{"formula": "La2YScO6", "sg": "P-6m2, #187", "xc": "r2SCAN", "volume per atom [Å³/atom]": 19.7}